DFT results

When trigonal Bi2SiN2O2 (space group P-3m1, no. 164) (in the Bi2CN2O2 lattice) is calculated with PBEsol, the strong-absorption edge at α = 10 × 10⁴ cm⁻¹ is 1.244 eV, the reflectivity R(λ = 589 nm) is 25.18 %, the refractive index at a wavelength of 589 nm is 2.897, the extinction coefficient k at 589 nm is 0.550, the refractive index at a wavelength of 193 nm is 2.075 and the extinction coefficient k at 193 nm is 1.852.